Simulation summary

| Crystal | Case | Functional | Remark | Saddle-point energy with respect to the gaseous reactant [eV] |
|---|---|---|---|---|
| reaction Ni(acac)2* → Ni(CH3C(O)CC(CH3)O)(acac)* + H* on Al/Ni-terminated NiAl(110) precovered with 21.9 Ni per nm² | 1.64 nm² cell, acac: acetylacetonate | rev-vdW-DF2 | this method missed its lab check on clean surfaces' barriers; the surface itself rearranges; the program warned about an electronic state | -1.83 |
| the reaction BH3* → BH2* + H* on Rh(111) precovered with 1.3 acac per nm² | 1.57 nm² cell, acac: acetylacetonate | RPBE//rev-vdW-DF2 | any barrier to entering the layer is left out | -1.94 |
| HCOOH* → CHOH* + O* on Mo(110) precovered with 6.2 O/nm² | 1.12 nm² cell | optB88-vdW//rev-vdW-DF2 | the same calculation in rev-vdW-DF2 missed its lab check on clean surfaces' barriers; the barrier may be too high, as the path starts above the reactants' lowest state; any barrier to entering the layer is left out | -0.84 |
| reaction Ru(EtCp)(dmpd)* → Ru(cyclo[C(CHCH3)CHCHCHCH])(dmpd)* + H* on Ru(0001) | dmpd: 2,4-dimethylpentadienyl | optB88-vdW//rev-vdW-DF2 | the same calculation in rev-vdW-DF2 missed its lab check | -1.06 |